Computed values

Crystal  Method  Energy from the start [eV]
HfO2: polar orthorhombic HfO2 with 1 C and 3 Si added, and 3 Hf removed, structure fd364c  Ours   (PBEsol)  -0.19